DFT results

Crystal & Functional & Remark & Result \\
\hline
CuZn(110)/diamond-structured C(001) & r2SCAN+rVV10 with HSE06 band edges & - & n-type barrier height 4.62 eV \\
BaNiF6(11-20) with a Ta(111) overlayer & r2SCAN+rVV10 with HSE06 band edges & this method failed a lab check: a barrier's change between two metals on one substrate & n-type barrier height 0.49 eV; p-type barrier height 3.49 eV \\
a-GaScO3/InAs gate stack & r2SCAN with hybrid band edges & a learned potential made the glass; this method failed its lab check & conduction-band offset ΔE_c (insulator relative to the semiconductor) 2.528 eV; valence-band offset ΔE_v (hole barrier) 2.666 eV \\
SiGe(110) contacted by Tl & r2SCAN with HSE06 band edges & - & n-type barrier height 0.80 eV; p-type barrier height 0.24 eV \\
Ge(111) contacted by ZrCr2 & r2SCAN with HSE06 band edges & this method failed its lab check & n-type barrier height 0.42 eV; p-type barrier height 0.23 eV \\
GaAs(110) with a Mo3Al2C(110) overlayer & r2SCAN+rVV10 with HSE06 band edges & this method failed a lab check: a barrier's change between two metals on one substrate & n-type barrier height 0.60 eV; p-type barrier height 0.70 eV \\
a-Sn0.6Hf0.4O1.45N0.36/GaN gate stack & r2SCAN with hybrid band edges & a learned potential made the glass; this method failed a lab check: barrier for electrons & conduction-band offset ΔE_c (insulator relative to the semiconductor) -0.119 eV \\
NiSi2 on Si(111), with segregated Ca & r2SCAN with HSE06 band edges & this method failed its lab check & n-type barrier height 0.31 eV; p-type barrier height 0.80 eV \\